Crystal, Symmetry, System, Method, Remark, Electron effective mass m* [m_e]
SnNa2Cl4, "Cmmm, No. 65", -, DFT-PBEsol, doubtful, 0.67
Hg5Mg3S8, "R3m, No. 160", P = 2 GPa, DFT (r2SCAN), -, 0.11
BeLiP, "P6_3/mmc, No. 194", -, DFT-PBEsol, -, 0.27
GaAlLi2K4P4, "I222, No. 23", "+1.5% biaxial strain in (001), no Poisson relaxation", DFT-PBEsol, -, 0.65
C16H8F6O6S2, "P-1, No. 2", P = 0.5 GPa, r2SCAN+rVV10, doubtful, 3.04
Si3GeC2, "Cmc2_1, No. 36", uniaxially strained by +0.5% along [100], GLLB-SC, -, 0.32
ScIn3O6, "R-3, No. 148", -, DFT (r2SCAN), -, 0.27
Al2Ga3N3As2, "Cm, No. 8", -, TASK, doubtful: the gap is so narrow that the bands may be inverted, 0.17
C9H5N, "P-1, No. 2", P = 0.5 GPa, r2SCAN+D3(BJ), doubtful, 2.12
tin disulfide, "Fd-3m, No. 227", P = 2 GPa, DFT (r2SCAN), -, 0.39
indium sulfide, "R-3c, No. 167", +5.4% [11-20]/[1-100] shear strain, DFT (LDA), doubtful: the gap is so narrow that the bands may be inverted, 0.07
K2NiF4-type dicalcium silicate, -, P = 16 GPa, DFT (r2SCAN), -, 0.58
cesium hexafluoronickelate(IV), "Fm-3m, No. 225", -, vdW-DF, -, 7.37
CoNaCs2C6N6, "Fm-3m, No. 225", -, DFT (r2SCAN), doubtful, 6.49
RuTeCl, "P-1, No. 2", "ordered, space group P-1, 62% unlike pairs", r2SCAN+rVV10, doubtful: the gap is so narrow that the bands may be inverted, 2.90
Ga3InS4, "R3m, No. 160", -, MS0, -, 0.22
WGaInO6, "P-31c, No. 163", -, SCAN+rVV10, -, 1.35
BiCd2AcO6, "R3, No. 146", "biaxial ε∥ = -3.6%, (0001) plane", MGGAC, -, 0.31
Rb2Au2SeS5, C2, -, TPSS, doubtful, 0.72
W2Se3Te, P-6m2, -, r2SCAN+rVV10, doubtful, 0.46
ZrSe2O6, "P-3m1, No. 164", "biaxial ε∥ = -1.5%, (0001) plane", HSE06+D3, doubtful: it relaxed to a cell whose proportions differ from the given one's by over 8%, 0.82
B2PAs, "R3m, No. 160", "biaxial ε∥ = -2.4%, (10-10) plane", hybrid DFT (HSE06), -, 0.30
C6H4ClN3, "P-1, No. 2", P = 0.5 GPa, r2SCAN+rVV10, doubtful, 3.35
Ga7AlS8, P3m1, -, HSE06+D3, -, 0.70